Computed values

According to PBEsol, AlCMo$_{2}$ [P$\bar{6}$m2] has a bulk elastic modulus of 225 GPa.